Computed values

- Cu (space group Fm-3m), solute Co on the (111) surface, unreconstructed, with the B step (close-packed, with a triangular microfacet), on the vicinal (332) surface with terraces 11.7 Å wide, one Co per 7.6 Å of step, with Co in place of a top-layer Cu atom at the step's foot: PBEsol Co magnetic moment 1.1 μ_B